Simulation summary

crystal & space group & case & method & remark & result & experimental value \\
\hline
AlGaAs$_{2}$ & P3m1 & -2.4% biaxial (0001) strain at constant perpendicular cell length & GW (G₀W₀@PBE) & - & theoretical smallest direct gap 1.844 eV & - \\
cubic perovskite MoBaO$_{3}$ & - & - & PBE & - & density of states within about 0.2 eV of the Fermi level 0.397 states/eV per atom; shear modulus (Hill average) 88.54 GPa; Young's modulus (Hill average) 227.8 GPa; elastic constant C11 300.1 GPa; elastic constant C12 116.9 GPa; elastic constant C44 86.56 GPa & shear modulus 94 GPa (cubic perovskite) \\
SnZnO2 & P3m1 & at 12 GPa & PBEsol & - & density 6.909 g/cm³; mean distance to the nearest neighbour 1.987 Å; shortest distance from Sn to another atom 2.213 Å & - \\
Pd2AlSi2 & P-3m1 & - & PBEsol & - & density of states within about 0.2 eV of the Fermi level 0.389 states/eV per atom & - \\
Sn2SSe & R-3m & - & PBE & - & elastic constant C44 43.79 GPa; Poisson's ratio (Hill average) 0.255; longitudinal speed of sound in a polycrystal 4.070 km/s; transverse speed of sound in a polycrystal 2.336 km/s; elastic Debye temperature 259.5 K & - \\
CoFeB$_{2}$ & Amm2 & - & SevenNet-0 (machine-learned potential) & - & volume 7.9 Å³ per atom & - \\
Ca$_{2}$Sr$_{2}$As$_{2}$O & Cmm2 & (100)-plane biaxial strain: +2% & PBEsol & - & hole mass (harmonic mean over directions) 0.318 m_e; energy relative to the unstrained cell 6.444 meV/atom; mean in-plane stress, positive in tension 2.096 GPa & - \\
Ga$_{2}$AlIn$_{3}$P$_{6}$ & P31m & (0001)-plane biaxial strain: +1% & PBEsol & doubtful & static dielectric constant 12.8 & - \\
L12 Ni$_{3}$Pt & Pm-3m & - & SCAN & - & magnetic moment 0.74 μB per atom & saturation moment per atom 0.38 μB (Cu3Au type (L1_2), ordered, annealed, ordered; extrapolated to 0 K) \\
GeSi7 & Cm & - & PBEsol & - & mean distance from the Ge site to its 4 nearest neighbours 2.392 Å & - \\
Zn2SnGeO6 & R3 & - & PBE & - & lattice constant a 5.215 Å; lattice constant c 13.76 Å; density 6.427 g/cm³; mean distance to the nearest neighbour 1.965 Å; shortest distance from Zn to its first shell of neighbours 2.000 Å; longest distance from Zn to its first shell of neighbours 2.018 Å & - \\
Ga$_{6}$P$_{5}$As & Pmm2 & - & LDA & - & theoretical band gap 1.32 eV & - \\